Simulation summary

1. a-Ga2O3, reaction Ga-O + H2O → Ga-OH + H-O of one molecule with one Ga-O bond, site selected for a low-lying product state, Ga–O distance 1.79 Å, first shell of 4 O for the attacked Ga and 2 Ga for the leaving O, Ga–O–Ga = 103°: PBE0-D3(BJ) on r²SCAN+rVV10 geometries (remark: a learned potential made the glass; the attacked bond doesn't fully break) calculated electronic gap of the cell at k = 0 in the transition state (TS) 4.46 eV, calculated supercell band gap at Γ in the product state 4.43 eV
2. Mo(NH3) + CO dissociation channel of the isolated Mo(CO)(NH3) molecule: B2GP-PLYP-D3(BJ)//ωB97X-D3(BJ) (remark: not checked against measurements; a ground state's spin is unsure) bond dissociation energy (BDE) at 0 K 1.34 eV
3. gaseous CrS, name: chromium monosulfide: r²SCAN-D4//ωB97X-D3(BJ) (remark: not checked against measurements) vertical IE 7.74 eV, AIE 7.73 eV, vertical first electron affinity 1.73 eV, AEA 1.73 eV, VDE of the anion 1.75 eV
4. gas-phase reaction AlCl2(NHEt) → AlHCl2 + HN=CHMe: PBE0-D3(BJ) (remark: not checked against measurements) 298 K reaction enthalpy 187.8 kJ mol⁻¹, entropy change of the reaction at 298 K and 1 bar 159 J/(mol K)
5. AlCl3 on Ru(0001) precovered with 0.25 ML O in hcp sites, (2×2) cell, molecular adsorption, coverage 0.99 nm⁻²: r²SCAN+rVV10 (remark: not checked against measurements; counts from the monomer, though the vapour can be largely dimers) binding energy to the surface (negative if bound) -2.55 eV
6. 1,3-CHD(ads) on Mo(111), chd: 1,3-cyclohexadiene: detailed balance with unit sticking on RPBE//rev-vdW-DF2 (remark: the same calculation in rev-vdW-DF2 missed its lab check on binding energies) log10(kd/s⁻¹) for desorption at 200 °C 7.7, log10(kd/s⁻¹) for desorption at 300 °C 9.5, log10(kd/s⁻¹) for desorption at 400 °C 10.7
7. Li + Pb system (two neutral atoms in free space), sign convention: + for a positive Pb end, state: lowest found: scalar-relativistic r²SCAN μ(R = 0.9 Å) -2.22 D, μ(R = 1 Å) -1.95 D, μ(R = 1.1 Å) -1.78 D, μ(R = 1.2 Å) -1.68 D, μ(R = 1.3 Å) -1.65 D, μ(R = 1.4 Å) -1.68 D
8. reaction 2 Ni(CH2CHCH2)Cp(g) + 4 SiHCl3(g) → Ni2Si(s) + 3 SiCl4(g) + 2 CpH(g) + 2 CH3CHCH2(g): RPBE//rev-vdW-DF2 (remark: this method missed its lab check, putting depositions too far uphill) reaction energy (electronic) -3.43 eV, Gibbs free energy of reaction at 200 °C and 1 bar partial pressure of each gas -3.81 eV, Gibbs free energy of reaction at 300 °C and 1 bar partial pressure of each gas -3.93 eV, Gibbs free energy of reaction at 400 °C and 1 bar partial pressure of each gas -4.05 eV
9. α-alumina (R-3c), N_O-H_i associate, spin-1/2 center with charge -1 and roughly C1 symmetry: DD-PBE0 on HSE06 geometries (remark: this charge is never the stable one) spin population summed over all Al atoms 0.01 electrons, spin population summed over all H atoms 0.67 electrons, spin population summed over all N atoms 0.00 electrons, spin population summed over all O atoms 0.32 electrons
10. low-density amorphous InGaZnO4 (5.24 g/cm³), O vacancy (charge +1; the missing O was bonded to 2 Ga and 1 Zn; nearest metals Ga at 1.8 Å, Ga at 1.8 Å, Zn at 2.2 Å, Ga at 3.2 Å and In at 3.4 Å): r2SCAN (remark: not checked against measurements; a learned potential made the glass; this form is never the stable one in HSE06) standard deviation of the full EPR spectrum due to In, Ga and H hyperfine splittings 54.2 mT, standard deviation of the full EPR spectrum due to In, Ga and H hyperfine splittings excluding the largest-contributing nucleus 22.6 mT, unpaired-spin participation ratio relative to the cell size (about 170 atoms) 0.052
11. bare RuAl (110) substrate, Si atom (in SiH; bonded to H, and to 2 Ru of the surface) of reacted SiH3Cl (split into SiH (on Ru), 2 × H (on Ru) and Cl (on Al and Ru)), surface coverage 1.00 nm⁻²: RPBE ΔSCF on r²SCAN+rVV10 geometries (remark: not checked against measurements; other products may be lower) chemical shift of the silicon 2p3/2 binding energy relative to silicon bound to 3 H and Cl in SiH3Cl vapour, after adding the work function that the surface has before adsorption -4.15 eV
12. fcc Cu Σ3(111)[1-10] symmetrical tilt grain boundary with Ga solute, most stable solute configuration, Γ = 1/0.66 atoms/nm²: r2SCAN d_min(Ga-Cu) at the Ga solute 2.54 Å, Bader charge of the gallium solute 0.27 e, Voronoi polyhedral volume of the Ga solute atom 11.7 Å^3